Simulation summary

Crystal  Symmetry  Case  Functional  Calculated band gap [eV]
KYAg$_{8}$  C2/m, monoclinic  -1.5% biaxial strain in the (001) plane  PBEsol  0.00
KTlCl$_{2}$  P-3m1, trigonal  -  HSE06  4.51
Mo$_{3}$S$_{4}$Se$_{2}$  -  sheet, -1% biaxial strain in its plane  LDA  1.75
HfVMo$_{2}$  P2/m, monoclinic  -  r2SCAN  0.00